Calculated properties

1. Pd4GaBi [Pmna]: r²SCAN NN Pd–Ga separation 2.51 angstrom, NN Pd–Bi separation 2.79 angstrom
2. Zr2Ru4Ga3 [C2/m]: r²SCAN nearest-neighbour Ga–Ga distance 2.44 angstrom, NN Ru–Ga separation 2.53 angstrom, NN Zr–Ru separation 2.66 angstrom
3. Nb2AuGa3 [P63/mmc]: r²SCAN nearest-neighbour Ga–Ga distance 2.47 angstrom, NN Au–Ga separation 2.58 angstrom, nearest-neighbour Nb–Nb distance 2.87 angstrom
4. Y4Mg3Cu2 [C2/m]: r²SCAN NN Y–Cu separation 2.75 angstrom, NN Mg–Cu separation 2.87 angstrom
5. MgIn11 [P4/mmm]: r²SCAN nearest-neighbour In–In distance 3.18 angstrom, NN Mg–In separation 3.18 angstrom
6. K2NbO3F [I4mm]: r²SCAN NN Nb–O separation 1.82 angstrom, NN Nb–F separation 2.26 angstrom, NN K–F separation 2.60 angstrom, NN K–O separation 2.80 angstrom
7. ScMg2Rh [Cmcm]: r²SCAN NN Sc–Rh separation 2.65 angstrom, NN Mg–Rh separation 2.71 angstrom
8. SrHgRuO5 [P63/m]: r²SCAN NN Ru–O separation 1.76 angstrom, NN Hg–O separation 2.04 angstrom, NN Sr–O separation 2.60 angstrom
9. MgMnVF6 [P42nm]: r²SCAN+U NN Mg–F separation 1.99 angstrom, NN V–F separation 2.08 angstrom, NN Mn–F separation 2.10 angstrom
10. C9H14Br2N4 [P21/m]: r²SCAN+rVV10 NN C–H separation 1.08 angstrom, NN C–N separation 1.33 angstrom, NN H–Br separation 2.58 angstrom
11. Fe2ScTiO6 [R3]: r²SCAN+U NN Ti–O separation 1.91 angstrom, NN Fe–O separation 2.00 angstrom, NN Sc–O separation 2.03 angstrom
12. Sr2RhPdZn [Imm2]: r²SCAN NN Rh–Zn separation 2.54 angstrom, NN Pd–Zn separation 2.65 angstrom, NN Sr–Rh separation 3.15 angstrom